First-principles data

With HSE03, we obtain for NaLiMgMn3O8 (R3m) (remark: doubtful: it includes the strain energy of another functional's geometry) an enthalpy of mixing ΔH_mix from the R-3m end members Li2MgMn3O8 and Na2MgMn3O8 of 5.533 meV atom⁻¹.